Calculated properties

An In atom (in CH3In; bonded to C, and to 4 O of the surface) of the adsorbed product of the step O-H* + O-InMe2* → (O)2InMe* + CH4 (earlier: InMe3 binds at O-H and loses Me as CH4) on hydroxylated rutile SnO2(110), 4.7 OH_t and 4.7 OH_b per nm² (adsorbed at an areal density of 0.78/nm²) was studied in r2SCAN+rVV10 (remark: the product may have lower forms), where its bond length In-C equals 2.14 Å, its shortest bond length In-O (to the surface) equals 2.23 Å, its longest bond length In-O (to the surface) equals 2.30 Å and its height above the adsorbate-free surface's top heavy atom equals 0.5 Å.